Formula, Symmetry, Theory, Remark, ΔE_f [eV/atom]
rhombohedral Zn4BeS5, R3m, hybrid DFT (HSE06), doubtful: it includes the strain energy of another functional's geometry, -1.0
orthorhombic PtZrSi, Pnma, DFT (LDA), doubtful: it includes the strain energy of another functional's geometry, -1.2
cubic SnPdSc, F-43m, DFT (LDA), -, -0.9
rhombohedral Bi2SrLi4, R-3m, PET-OMAD-S (machine-learned potential), -, -0.7
orthorhombic BiY2La2Sb, Imma, DFT-PBEsol, -, -0.8
TaZrSi, Fmmm, DFT (r2SCAN), -, -0.7
Ti2Re, P-3m1, RPA@r2SCAN, -, -0.3
rhombohedral TiMnF6, R-3, hybrid DFT (HSE06), -, -3.4